Computed values

near-interface O vacancy in SiO2/4H-SiC(1-100), within a-SiO2, 3.2 Å beyond interface 2, first shell of 2 Si / HSE06 (remark: one site in one model; a metastable level; not converged with the cell's size; this method missed its lab check; includes rebonding) / E_vert(+2 → +1) − EV in 4H-SiC 3.20 eV / lattice relaxation energy following the vertical +2 → +1 transition 2.48 eV / configuration-coordinate difference ΔQ between the +2 and +1 charge states 5.2 amu^½ Å
near-interface O vacancy in Al2O3/4H-SiC(0001), 0.8 Å into the amorphous Al2O3 from interface 1, the Si face, (0001), of 4H-SiC against Al2O3, at a site bonded to 1 Al + 1 Si / HSE06 (remark: one site in one model; a metastable level; includes a wider rearrangement of the stack; this method missed its lab check; includes rebonding) / E_vert(+1 → 0) − EV in 4H-SiC 2.52 eV / lattice relaxation energy following the vertical +1 → 0 transition 1.48 eV / E_vert(0 → +1) − EV in 4H-SiC -0.23 eV / lattice relaxation energy following the vertical 0 → +1 transition 1.27 eV / configuration-coordinate difference ΔQ between the +1 and 0 charge states 11.7 amu^½ Å